DFT results

hexagonal cesium vanadium trichloride [P6_3/mmc, no. 194], (10-10) slab, 12.4 Å thin film
functional: PET-OMat-S+D3(BJ) (machine-learned potential)
remark: not the ground state
E_surf: 0.19 J m⁻²

ZnCd2Se3 [Imm2, no. 44], (010) slab, 6.3 Å thin film
functional: PBEsol
E_surf: 0.39 J m⁻²

ordered InP0.5As0.5 [Cm, no. 8], (010) slab, 10.6 Å thin film
functional: SevenNet-l3i5 (machine-learned potential)
E_surf: 0.50 J m⁻²

YbCuAs2 [P4/nmm], (100) surface, 7.8 Å film
functional: PBEsol
E_surf: 1.10 J m⁻²

Al6PdLa2 [P-3m1, no. 164], (10-10) slab, 15.7 Å thin film
functional: PBEsol
E_surf: 1.08 J m⁻²

Cu4NiIr [P4/mmm, no. 123], (101) slab, 10.1 Å thin film
functional: HSE03
remark: doubtful: it includes the strain energy of another functional's geometry
E_surf: 1.77 J m⁻²

Cu6NiCo [R3m, no. 160], (11-20) slab, 3.7 Å thin film
functional: r2SCAN
E_surf: 1.99 J m⁻²

BiCuCa [Pnma, no. 62], (010) slab, 6.9 Å thin film
functional: PBEsol+D3(BJ)
remark: doubtful: it includes the strain energy of another functional's geometry
E_surf: 1.33 J m⁻²

Ga3PtMg3Ge2 [P-62m, no. 189], (10-10) slab, 11.7 Å thin film
functional: PBEsol
E_surf: 0.84 J m⁻²

Al2GeSe [I-42d, no. 122], (110) slab, 6.1 Å thin film
functional: PBEsol
E_surf: 0.71 J m⁻²

Tl2RbF7 [Cmmm, no. 65], (100) slab, 10.3 Å thin film
functional: HSE06
E_surf: 0.23 J m⁻²

SnRuMn2 [F-43m, no. 216], (110) slab, 6.4 Å thin film
functional: PET-OMat-S (machine-learned potential)
E_surf: 1.39 J m⁻²